Task: estimate the PBEsol result for PbTi2SnO6 (P4/mmm, tetragonal) (under 1.5 GPa pressure).
Answer: a-axis lattice constant 3.900 Å, lattice constant c 7.800 Å, density 7.245 g cm⁻³, nearest-neighbor distance averaged over all atoms 2.108 Å, min. Pb–1NN distance 2.758 Å and longest Pb–neighbour distance in the first coordination sphere 2.771 Å

Q: What does PBE give for ordered PdGe0.5Si0.5 (P21/m, monoclinic) (ε_[010] = +1.5%, uniaxial)?
A: The a-axis lattice constant is 5.703 Å, the unit-cell edge length b is 3.556 Å, the lattice constant c is 6.261 Å, the density is 8.201 g cm⁻³, the nearest-neighbor distance averaged over all atoms is 2.476 Å and the min. Pd–1NN distance is 2.441 Å.

Q: What does PBEsol give for Pb2BiVO6 (P4/mmm, tetragonal) (under 2 GPa pressure) (remark: not the ground state)?
A: The a-axis lattice constant is 4.137 Å, the lattice constant c is 8.077 Å, the density is 9.253 g cm⁻³, the nearest-neighbor distance averaged over all atoms is 2.110 Å, the min. Bi–1NN distance is 2.068 Å and the longest Bi–neighbour distance in the first coordination sphere is 2.248 Å.

Q: What does r²SCAN give for W2CoPt (Pmm2, orthorhombic)?
A: The a-axis lattice constant is 2.700 Å, the unit-cell edge length b is 4.371 Å, the lattice constant c is 4.816 Å, the density is 18.16 g cm⁻³ and the nearest-neighbor distance averaged over all atoms is 2.684 Å.

Task: estimate the PBE result for SiC (P63mc, hexagonal).
Answer: a-axis lattice constant 3.095 Å, lattice constant c 40.50 Å, density 3.172 g cm⁻³, nearest-neighbor distance averaged over all atoms 1.895 Å, min. C–1NN distance 1.894 Å and longest C–neighbour distance in the first coordination sphere 1.904 Å
In experiments on SiC (6H, P63mc), the density is 3.211 g/cm³ (300 K).

Task: estimate the PBE result for IrCo2 (Immm, orthorhombic).
Answer: a-axis lattice constant 2.626 Å, unit-cell edge length b 3.588 Å, lattice constant c 7.653 Å, density 14.28 g cm⁻³, nearest-neighbor distance averaged over all atoms 2.539 Å and min. Co–1NN distance 2.539 Å

Q: What does LDA give for RuNiGa2 (P4/mmm)?
A: The a-axis lattice constant is 2.971 Å, the lattice constant c is 5.606 Å, the density is 10.04 g cm⁻³, the nearest-neighbor distance averaged over all atoms is 2.517 Å, the min. Ni–1NN distance is 2.509 Å and the longest Ni–neighbour distance in the first coordination sphere is 2.971 Å.

Q: What does PBE give for CsScMo2O8 (P-3m1, trigonal)?
A: The a-axis lattice constant is 5.881 Å, the lattice constant c is 8.398 Å, the density is 3.286 g cm⁻³, the nearest-neighbor distance averaged over all atoms is 1.932 Å, the min. Sc–1NN distance is 2.104 Å and the longest Sc–neighbour distance in the first coordination sphere is 2.104 Å.

Task: estimate the rev-vdW-DF2 result for ordered W0.5Mo0.5O3 (Amm2, orthorhombic).
Answer: a-axis lattice constant 3.764 Å, unit-cell edge length b 3.778 Å, lattice constant c 14.32 Å, density 6.128 g cm⁻³ and nearest-neighbor distance averaged over all atoms 1.812 Å

Q: What does PBEsol give for Sc2Hf3C4P (R3m, rhombohedral)?
A: The a-axis lattice constant is 3.301 Å, the lattice constant c is 42.29 Å, the density is 8.795 g cm⁻³ and the nearest-neighbor distance averaged over all atoms is 2.309 Å.

Q: What does rev-vdW-DF2 give for Sn3PtSe8 (C2/m, monoclinic) ((001) in-plane biaxial strain of -0.5%)?
A: The a-axis lattice constant is 11.71 Å, the unit-cell edge length b is 7.631 Å, the lattice constant c is 6.666 Å, the density is 6.596 g cm⁻³, the nearest-neighbor distance averaged over all atoms is 2.615 Å and the min. Pt–1NN distance is 2.535 Å.

Task: estimate the PBEsol result for Co6TiSiGe5 (P6mm, hexagonal) (ε_[0001] = +0.75%, uniaxial).
Answer: a-axis lattice constant 4.914 Å, lattice constant c 7.675 Å, density 8.203 g cm⁻³, nearest-neighbor distance averaged over all atoms 2.418 Å, min. Co–1NN distance 2.379 Å and longest Co–neighbour distance in the first coordination sphere 2.555 Å